Computed values

r2SCAN+rVV10 gives Mg₂GeTe₄ (space group Fd-3m, no. 227) an E_f of -0.49 eV atom⁻¹.

DFT (r2SCAN) predicts that the (100) surface of PbLa₂S₄ (space group I-42d, no. 122) has an Ead (intact H₂, r2SCAN) of -0.11 eV.

r2SCAN+rVV10 gives the (201) surface of (CO2)(SO2F2) (space group P-421m) a specific surface energy of 0.12 J m⁻².

r2SCAN+U predicts that MnAs2O4 (space group P42/mbc) has a modulus of rigidity (G) of 22 GPa and an E-modulus of 59 GPa.

r2SCAN+rVV10 predicts that GdCd₇Zn₈SbTe₇Se₈ (space group R3m, no. 160) has a bulk modulus K of 49 GPa.

DFT (r2SCAN) gives Ti₄GaGe₃Sb₃Te (space group P-4m2, no. 115) a Fermi-level density of states of 0.477 per eV per atom.

DFT (r2SCAN) predicts that Ag₂Si₂O₅ (space group Pbcm, no. 57) has a total magnetic moment per atom of 0.00 μB/atom.

DFT (r2SCAN) gives Pb₃BiRhIr₃O₁₄ (space group R-3m, no. 166) a total magnetic moment per atom of 0.00 μB/atom.

DFT (r2SCAN) gives VP₂O₇ (space group Fdd2, no. 43) a bulk modulus K of 50 GPa.

DFT (r2SCAN) gives K2ThTi2O7 (space group Cmc21) a volume of 13.5 Å3/atom.

r2SCAN+rVV10 gives the (110) surface of LiLa₃SnTe₃ (space group Pm-3m, no. 221) a work function Φ of 3.13 eV.

hybrid DFT (HSE06) gives Mg₂Sn₃O₈ (space group P6₃mc, no. 186) a total magnetic moment per atom of 0.00 μB/atom.